DFT results

Task: estimate the DFT-PBE result for Si substituting for Ge in LaCu2Ge2 (I4/mmm) (10% Si).
Answer: density of states within about 0.4 eV of the Fermi energy 0.283 states/eV per atom

Task: estimate the DFT-PBEsol result for neutral hydrogen at an interstitial site in MoGeSi (No. 62) (24-atom supercell).
Answer: density of states within about 0.4 eV of the Fermi energy 0.128 states/eV per atom

Task: estimate the rev-vdW-DF2 result for NbTiCN (No. 119).
Answer: density of states within about 0.4 eV of the Fermi energy 0.347 states/eV per atom

Q: What does DFT-r2SCAN give for F substituting for O (site 1 of 2) in Pb2TiRuO6 (I4/m) (16.7% F)?
A: The density of states within about 0.4 eV of the Fermi energy is 0.224 states/eV per atom, the electron spin polarization in an energy window around E_F is -76.11 %, the net spin magnetisation per cell is 1 Bohr magnetons and the largest atomic spin magnetic moment is 0.613 Bohr magnetons.